According to GGA-PBEsol, GaAl$_3$As$_4$ in P-43m, #215 ((111) biaxial strain, ε = -2.25%) (remark: doubtful) has an average high-frequency dielectric constant of 10.35. At the r2SCAN+D3(BJ)-ATM level, C in Cmcm shows an average high-frequency dielectric constant of 5.472 and a long-wavelength refractive index n$_∞$ averaged over polarisation directions of 2.339. Experimentally, C (diamond, Fd-3m) has an electronic permittivity of 5.66 (square of refractive index) and a refractive index of 2.419 (visible).